Q: What does r2SCAN+rVV10 give for interstitial O in Zn3Te2Se in Cc?
A: The binding energy of one added O atom is 0.43 eV, the volume that one added O atom takes up is 10.8 Å³ and the change of the cell's net moment with one O atom added is 0.00 μB.

Task: estimate the r2SCAN meta-GGA result for an O interstitial defect (O_i) in YTiNi in #129.
Answer: binding energy of one added O atom 4.93 eV, volume that one added O atom takes up 3.2 Å³ and change of the cell's net moment with one O atom added 0.00 μB

Q: What does r2SCAN meta-GGA give for an O interstitial (O_i) in Ba2Sc2O5 in #55 (remark: may include the filling of a band)?
A: The binding energy of one added O atom is -0.12 eV.

Task: estimate the r2SCAN meta-GGA result for interstitial O in ZrTiN in Pmmn.
Answer: binding energy of one added O atom 5.34 eV, volume that one added O atom takes up -2.1 Å³ and change of the cell's net moment with one O atom added 0.00 μB

Task: estimate the r2SCAN meta-GGA result for an O interstitial defect (O_i) in hexagonal Nb5Si3.
Answer: binding energy of one added O atom 4.62 eV, volume that one added O atom takes up -1.3 Å³ and change of the cell's net moment with one O atom added 0.00 μB

Q: What does r2SCAN meta-GGA give for interstitial O in In2AsP in P-4m2?
A: The binding energy of one added O atom is 1.48 eV, the volume that one added O atom takes up is 14.7 Å³ and the change of the cell's net moment with one O atom added is 0.00 μB.

Q: What does r2SCAN meta-GGA give for an O interstitial defect (O_i) in Zr6NiSb2 in #189?
A: The binding energy of one added O atom is 4.52 eV, the volume that one added O atom takes up is 9.1 Å³ and the change of the cell's net moment with one O atom added is 0.00 μB.

Q: What does DFT-LDA give for an O interstitial defect (O_i) in Ni3B in #62?
A: The binding energy of one added O atom is -0.15 eV, the volume that one added O atom takes up is 7.9 Å³ and the change of the cell's net moment with one O atom added is 0.00 μB.